First-principles data

Formula & Symmetry & Method & Density of electronic states g(E) within roughly 0.4 eV on either side of the Fermi level [states/eV per atom] \\
\hline
trigonal HfTiTaN₃ & P3m1 & optB88-vdW & 0.381 \\